Simulation summary

Within transition-state theory on r2SCAN+rVV10, the reaction O-H* + GaCl3 → O-GaCl2* + HCl at a full inhibitor layer of (dimethylamino)trimethylsilane (bound by SiMe3(NMe2) + H* → SiC3H9* + C2H7N; 2.5 per nm²), less one molecule per cell, on amorphous HfO$_2$ with 6.7 OH/nm² (1.19 nm² surface unit cell, gas-phase pressure of 10 Pa) (remark: not checked against measurements; from a constrained structure, not a true saddle; one patch of a glass that a learned potential made; the true top may be higher; with estimated vibrations) is found to have a base-10 logarithm of the Arrhenius A factor for reaction from the adsorbed precursor state in s⁻¹ at 250 °C of 13.1.